Computed values

2H-Si$_{0.5}$Ge$_{0.5}$, under 4 GPa by r2SCANh -> volume 20.3 Å³ per atom